Simulation summary

At the r2SCAN+U+rVV10 level, tungsten(IV) chloride (WCl₄) (P1̄) (remark: the magnetic order is undecided) shows a magnetic moment of 0.4 μB/atom.
At the r2SCAN level, CsRbIn₂F₆ (I4̄) shows a magnetic moment of 0.0 μB/atom.
According to r2SCAN+rVV10, NaTlSe₂ (I4/mcm) has a magnetic moment of 0.0 μB/atom.
At the r2SCAN+rVV10 level, BaFeCu₅P₂ (P4/mmm) shows a magnetic moment of 0.0 μB/atom.
According to r2SCAN, CaPtAs (I4₁md) has a magnetic moment of 0.0 μB/atom.
According to r2SCAN, RbKBi₂O₄ (C2) has a magnetic moment of 0.0 μB/atom.
At the HSE06 level, RbBiW₂O₈ (P3̄m1) shows a magnetic moment of 0.0 μB/atom.
According to r2SCAN, PdPb₇Bi₂ (I4̄) has a magnetic moment of 0.0 μB/atom.
According to r2SCAN, Li2Ag2GeS4 (Ccce) has a magnetic moment of 0.0 μB/atom.
At the HSEsol level, KAuS₂ (C2/c) shows a magnetic moment of 0.0 μB/atom.
According to r2SCAN, AcSCl (P4/nmm) has a magnetic moment of 0.0 μB/atom.
At the r2SCAN level, CaLa2ZrO6 (R3) shows a magnetic moment of 0.0 μB/atom.